DFT results

Formula, Space group, Case, Method, Calculated electronic band gap [eV]
IrCu, P4/nmm, on the lattice of AgCu, HSE06, 0.0
tetragonal LiNaO₄SiSr, "I-4, tetragonal", -, PBEsol, 4.6